PBEsol+D3(BJ) predicts that the (010) surface of Mg3Zn3SSe5 (Cm) (18.5 Å film) has a VBM depth below vacuum of 5.98 eV. DFT-PBEsol gives a 2D sheet of tin monoxide (SnO) a VBM depth below vacuum of 5.54 eV. DFT-PBEsol gives the (100) tetragonal SnSiO4 surface (P-42_1m) (8.9 Å thick) a VBM depth below vacuum of 7.64 eV. DFT-PBEsol gives the (100) rutile-type silica surface (8.5 Å thick) a VBM depth below vacuum of 8.63 eV. Experiment gives SiO2 (amorphous) an ionisation energy of 9.4 eV.